Calculated properties

| Compound | Symmetry | Functional | Shortest distance from Hf to its first shell of neighbours [Å] | Longest distance from Hf to its first shell of neighbours [Å] |
|---|---|---|---|---|
| MoHfS$_4$ | Pm | PBE+D3(BJ) | 2.504 | 2.569 |